| Compound | Symmetry | Method | net spin moment [μ_B/atom] | lab value |
|---|---|---|---|---|
| Gd3GaO6 | No. 36 | r²SCAN | 0.00 | - |
| La2FeSbO7 | No. 74 | r2SCAN+U | 0.00 | - |
| tetragonal spinel CoMn2O4 | - | r2SCAN+U | 0.00 | CoMn2O4 (spinel): saturation moment per atom = 0.014 μB (4 K) |
| Eu(SeO3)Cl | No. 62 | r²SCAN | 0.00 | - |
| BaGd2Sc2O7 | P42/mnm | r²SCAN | 0.00 | - |
| CoTiF6 | No. 148 | r2SCAN+U | 0.00 | - |
| Sr2FeMoO6 | Fm-3m | r²SCAN | 0.40 | Sr2FeMoO6 (double perovskite, I4/m): saturation moment per atom = 0.39 μB (highly B-site ordered sample, highest value obtained) |
| Na2Cu2Si4O11·2H2O | No. 2 | r²SCAN | 0.00 | - |
| NaZr2TiF11 | C2/m | r2SCAN+U | 0.13 | - |
| Sr2LaIrO6 | R-3 | r²SCAN | 0.20 | - |
| Cu2InF6 | Pnnm | r²SCAN | 0.11 | - |
| BaCoN3 | No. 12 | r²SCAN | 0.00 | - |